Calculated properties

Formula	System	Theory	Remark	N–As stretching force constant for the nearest As atom [eV/Å²]	N–Ga stretching force constant for the nearest Ga atom [eV/Å²]	Radial N–Ga force constant kr (2nd closest neighbouring Ga atom) [eV/Å²]
ZB GaAs	interstitial N atom, charge -1	HSE06	from a small supercell, whose images affect the defect strongly; rough, as an atom is too loosely held to be harmonic	19.1	14.7	13.5